Calculated properties

Formula & Symmetry & Theory & Mean Bader effective charge QB of Ta [e] & Mean Bader effective charge QB of W [e] & Mean Bader effective charge QB of Cr [e] \\
\hline
Cr₈WTa₃ & P3m1 & r2SCAN meta-GGA & 0.79 & -0.34 & -0.25 \\